Calculated properties

[rev-vdW-DF2] clean Si(111)-2×2 with adatoms, band of the scissor of SiH2 bonded to Cl and Si (one mode per cell) at the reacting site after the step SiH2Cl2(g) → SiH2Cl* + Cl* (at an adatom and the nearest rest atom (bare Si and bare Si)), cell covering 1.5 square nanometres (remark: the product may have lower forms): harmonic frequency = 888 1/cm
[r²SCAN+rVV10] α-cristobalite SiO2(101) with 4.9 NH2 per nm², loss peak (mostly the scissor of NH2 bonded to Si) in the infrared difference spectrum (after less before, reacting groups only, field normal to the surface, 20 cm-1 line width) of the step N-H* + SiMe3(NMe2) → N-SiMe3* + HNMe2, 1.6 nm² cell (remark: such values missed their lab check in r2SCAN+rVV10; one of several forms of this termination; the product may have lower forms): harmonic frequency = 1562 1/cm